Simulation summary

- Ca2SeTe [P4/mmm], Se-site As, 25% As: RS-DDH computed maximum gap around the Fermi energy 1.150 eV, computed energy gap between occupied and unoccupied states 0.000 eV, total spin moment m_s of the cell 1 Bohr magnetons